Calculated properties

[r2SCAN molecular dynamics] β-Si3N4(0001) with 6.0 NH2 and 6.0 NH per nm², then modified (NH2 replaced by Cl: 0.7 per nm²), recoil ejection of Cl from the surface, single trajectory, Cl bonded to 1 surface Si atom and 0.48 Å lower than the highest atom, given 6.45 eV of kinetic energy along the outward normal, 1.50 nm² supercell, T = 0 K (remark: the fragment may still share charge with the slab where its flight was stopped): greatest force pulling the Cl back = 2.16 eV/Å, rise of the Cl at the greatest force = 0.59 Å, angle of its flight from the normal (as the Cl comes clear) = 8 degrees, kinetic energy of its lateral motion (as the Cl comes clear) = 0.05 eV, kinetic energy of the slab (as the Cl comes clear) = 0.30 eV, largest displacement in the slab (as the Cl comes clear) = 0.29 Å
[r2SCAN molecular dynamics] initially clean W(110) surface with Cl at a coverage of 7.1 × 10¹⁴ cm⁻², recoil ejection of Cl from the surface, outermost Cl atom with 3 Cl-W bonds to the surface, 4.3 eV recoil along the outward surface normal, 0.85 nm² cell, 0 K, single trajectory (remark: the fragment may still share charge with the slab where its flight was stopped): greatest force pulling the Cl back = 1.87 eV/Å, rise of the Cl at the greatest force = 0.59 Å, angle of its flight from the normal (as the Cl comes clear) = 9 degrees, kinetic energy of its lateral motion (as the Cl comes clear) = 0.02 eV, kinetic energy of the slab (as the Cl comes clear) = 0.12 eV, largest displacement in the slab (as the Cl comes clear) = 0.18 Å
[r2SCAN molecular dynamics] H-terminated Si0.5Ge0.5(100)-(2×1) (one H per dimer atom) after addition of 4.9 HCl per nm², recoil ejection of Cl from the surface, outermost Cl coordinated to 1 Si of the surface, one run after a 4.294 eV kick straight out along the normal, lateral cell area 1.22 nm², 0 K: greatest force pulling the Cl back = 2.71 eV/Å, rise of the Cl at the greatest force = 1.71 Å, angle of its flight from the normal (as the Cl3Si comes clear) = 27 degrees, kinetic energy of its lateral motion (as the Cl3Si comes clear) = 0.07 eV, kinetic energy of its rotation and vibration (as the Cl3Si comes clear) = 0.57 eV, kinetic energy of the slab (as the Cl3Si comes clear) = 0.17 eV
[r2SCAN molecular dynamics] initially clean Ru(0001) surface with Cl at a coverage of 1.3 × 10¹⁴ cm⁻², recoil ejection of Cl from the surface, outermost Cl atom with 3 Cl-Ru bonds to the surface, 4.048 eV recoil along the outward surface normal, 0.76 nm² cell, 0 K, single trajectory: greatest force pulling the Cl back = 2.05 eV/Å, rise of the Cl at the greatest force = 0.67 Å, angle of its flight from the normal (as the Cl comes clear) = 0 degrees, kinetic energy of its lateral motion (as the Cl comes clear) = 0.00 eV, kinetic energy of the slab (as the Cl comes clear) = 0.03 eV, largest displacement in the slab (as the Cl comes clear) = 0.07 Å
[r2SCAN molecular dynamics] hydrogen-terminated silicon (100)-(2×1) with singly capped dimer atoms, modified by adding 1.7 × 10¹⁴ cm⁻² of HCl, recoil ejection of Cl from the surface, outermost Cl coordinated to 1 Si of the surface, one run after a 4.899 eV kick straight out along the normal, lateral cell area 1.18 nm², 0 K: greatest force pulling the Cl back = 2.59 eV/Å, rise of the Cl at the greatest force = 0.60 Å, angle of its flight from the normal (as the Cl comes clear) = 12 degrees, kinetic energy of its lateral motion (as the Cl comes clear) = 0.03 eV, kinetic energy of the slab (as the Cl comes clear) = 0.31 eV, largest displacement in the slab (as the Cl comes clear) = 0.26 Å